Computed values

| Crystal | Case | Theory | Remark | O K-edge absorption cross section at the 1st of 3 peaks [Mb] | O K-edge XAS intensity at the top of peak 2 of 3 (as a cross section) [Mb] | Photoabsorption cross-section σ at the 3rd of 3 O K-edge peaks [Mb] |
|---|---|---|---|---|---|---|
| am-InGaZnO₄ | O atom (neighbours Ga at 1.83 Å (which has 4 O), Ga at 1.92 Å (4 O), In at 2.28 Å (4 O); 2.8 Å from the defect) at an O vacancy (charge 0; the missing O was bonded to 2 In and 2 Ga; nearest metals In at 1.6 Å, Ga at 2.0 Å, Ga at 2.4 Å, In at 2.6 Å and Zn at 2.9 Å), broadening = 1 eV, energy calibrated to expt. ZnO peak | r2SCAN with half a core hole | not checked against measurements; a learned potential made the glass | 0.77 | 0.91 | 0.79 |